## KSiH3 (space group R3m)
DFT-HSE06 results
calculated least direct gap: 3.87 eV

## BaCaSi (space group No. 129)
DFT-r2SCAN results
density: 3.37 g/cm³
cohesive energy: 3.47 eV/atom

## Pr2ScRhO6 (space group No. 26)
DFT-r2SCAN results
density: 6.84 g/cm³
energy above competing phases: 7 meV/atom

## LuCuCd2Se4 (space group No. 156)
r2SCAN+rVV10 results
density: 6.44 g/cm³
energy above competing phases: 43 meV/atom
cohesive energy: 3.77 eV/atom

## PdInSn (space group No. 62)
DFT-r2SCAN results
density: 8.50 g/cm³
energy above competing phases: -14 meV/atom
cohesive energy: 3.69 eV/atom
states at Fermi level: 0.34 per eV per atom

## Ba3Ir4Si4 (space group No. 217)
DFT-PBEsol results
formation energy: -0.67 eV per atom

## Zn2SbI (space group No. 122)
DFT-r2SCAN results
electronic permittivity by r2SCAN: 7.76

## MgZrGe (space group No. 62)
DFT-r2SCAN results
magnetic moment: 0.00 μB per atom